According to r²SCAN+rVV10, HNMe2 adsorbed on hydroxylated monoclinic ZrO2(-111), with 2.3 terminal OH, 2.3 bridging OH and 2.3 H2O per nm² (molecular adsorption, coverage 0.75 nm⁻²) (remark: not checked against measurements) has an adsorbate binding energy Eb (more negative = stronger binding) of -1.27 eV.
According to rev-vdW-DF2, AlCl₂I adspecies on the Al termination of Ni₂Al₃(101̄1) (remark: this method missed its lab check) has an adsorption energy ΔE_ads (exothermic negative) of -2.71 eV and a formation energy relative to Al(s), HCl(g), HI(g) and H₂(g) of -5.61 eV.